Calculated properties

[GGA-PBEsol] RuHfSr2O6 in I4/m, neutral O vacancy (6-fold site), 30-atom cell: spin polarisation near the Fermi level = -67.14 %
[SevenNet-l3i5 (machine-learned potential)] TiSiN2O in Cc, (010) surface, 8.7 Å film: E_surf = 1.5 J/m^2
[GGA-PBE] Cd5CaO6 in C2/m, N incorporated on the O sublattice (next to 2 Ca and 4 Cd), 1 in 12: total spin moment per cell = 1.023 μB, largest local magnetic moment (spin contribution) = 0.380 μB
[r²SCAN] BeMgO2(11-20) surface in P3m1, 13.5 Å film (remark: doubtful: it includes the strain energy of another functional's geometry): E_surf = 0.6 J/m^2